We ran r2SCAN on Cu₄NiCo (P4/mmm) and found that its net magnetic moment is 0.29 μB/atom.

When MnAlF5 (Immm) (+1.6% biaxial strain in the (100) plane) is calculated with DD-r2SCANH, the net magnetic moment is 0.71 μB/atom.

We ran PBEsol+SOC on Ni₂FeMn₃ (P4/mmm) (remark: doubtful: the cells may be in different spin or electronic states, so their differences needn't come from the stated change) and found that its net magnetic moment is 2.42 μB/atom.

When AuNi₄ (R3̄m) (at 6 gigapascals) is calculated with MS1, the net magnetic moment is 0.61 μB/atom.